First-principles data

compound, symmetry, system, method, largest moment of an atom by PBEsol+U+V [μB]
Ti2N2ICl, P21/m, element: Ti, PBEsol+U+V (U and V by linear response), 0.00
orthorhombic BaMn₃O₄, Pmn2₁, element: Mn, PBEsol+U+V (U and V by linear response), 4.02
rhombohedral Li₄Co₃CrO₈, R3̄m, element: Cr, PBEsol+U+V (U and V by linear response), 2.44
orthorhombic K₂NiBr₃Cl, Immm, element: Ni, PBEsol+U+V (U and V by linear response), 1.60
CaFe2Cl6, P-31m, -, PBEsol+U+V (U and V by linear response), 3.61
tetragonal MnMoBr₄, P4̄2c, element: Mo, PBEsol+U+V (U and V by linear response), 4.47
monoclinic CrV₂SbO₈, C2/m, element: V, PBEsol+U+V (U and V by linear response), 2.49
rhombohedral CuCrF₆, R3̄, element: Cu, PBEsol+U+V (U and V by linear response), 2.33